DFT results

Task: estimate the mBEEF result for ordered In₀.₂₅Ga₀.₇₅P₀.₇₅Sb₀.₂₅ (11-20) (No. 156) (6.0 Å thick film).
Answer: ionization potential 5.53 eV

Task: estimate the r2SCAN+SOC result for AuSn₂ (001) (No. 15) (10.7 Å thick film) (remark: doubtful: it includes the strain energy of another functional's geometry).
Answer: surface energy 0.53 J/m2

Q: What does optB86b-vdW give for Ba₂PtSi (010) (No. 38) (10.1 Å thick film)?
A: The density of states within about 0.2 eV of the Fermi level is 0.817 states/eV per atom.

Task: estimate the r2SCAN meta-GGA result for a Ti_Nb center (next to 2 Au and 12 Nb) in Nb₃Au₂ (No. 139) (1 of 15 replaced).
Answer: lattice constant a 3.397 Å, lattice constant c 15.29 Å, mean distance from the doped site to its 14 nearest neighbours 3.030 Å and change in volume per atom -0.277 %

Q: What does PBEsol+DMFT give for YMn₂Ga₄ (101) (No. 139) (12.1 Å thick film)?
A: The largest lasting moment of a d shell in the paramagnet is 3.744 μB and the largest instantaneous moment of a d shell is 3.856 μB.

Q: What does SOGGA give for Sc₂Pd₃Sn₂ (11-20) (No. 160) (11.3 Å thick film)?
A: The density of states within about 0.2 eV of the Fermi level is 0.677 states/eV per atom.

Task: estimate the r2SCAN meta-GGA result for a Cd_Y center (next to 1 Sn and 5 Te) in Y₄SnTe₄ (No. 12) (with 12.5% cadmium).
Answer: lattice constant a 14.75 Å, lattice constant b 4.334 Å, lattice constant c 10.87 Å, mean distance from the doped site to its 6 nearest neighbours 3.230 Å and change in volume per atom 0.045 %

Q: What does DFT-LDA give for Ba₈Ca (101) (No. 139) (11.2 Å thick film)?
A: The work function is 2.42 eV.

Q: What does r2SCAN meta-GGA give for a neutral Y vacancy in YPd5Ga (P4/mmm) (28-atom cell)?
A: The mean outward shift of the defect site's first shell of neighbours is -0.080 Å and the largest shift of a host atom is 0.091 Å.

Task: estimate the r2SCAN meta-GGA result for Ni₄CuAl₃ (110) (No. 123) (8.1 Å thick film).
Answer: work function 4.77 eV

Q: What does vdW-DF2 give for AgGaOS (110) (No. 14) (9.2 Å thick film)?
A: The ionization potential is 5.97 eV.

Task: estimate the DFT (PBEsol) result for YVGe (001) (No. 129) (7.6 Å thick film).
Answer: density of states within about 0.2 eV of the Fermi level 1.143 states/eV per atom and largest spin moment on one atom 0.000 μB